Computed values

monoclinic C10H9Cl4N3Pt (space group P2_1/m) by r²SCAN+rVV10 => volume 11.8 Å³/atom
cubic Ni2PdS4 (space group Fd-3m) by DFT-r2SCAN => shear modulus 33.3 GPa, Young's modulus 91.4 GPa, Poisson ratio 0.37, density 5.23 g/cm³, hydrostatic bulk modulus 118 GPa, universal anisotropy index 0.06
monoclinic Ba12PtAu5 (space group C2/m) by r²SCAN+rVV10 => net spin moment (with spin-orbit coupling) 0.52 μB per formula unit
Ta3GeB2 (space group P63/mmc) by DFT-r2SCAN => electrons per atom (filled shells, Ta 5d) 3.9, band centre from the Fermi level (filled shells, Ta 5d) -3.27 eV, electrons per atom (filled shells, Ge 4s) 1.4, band centre from the Fermi level (filled shells, Ge 4s) -9.09 eV, electrons per atom (filled shells, Ge 4p) 2.8, band centre from the Fermi level (filled shells, Ge 4p) -3.40 eV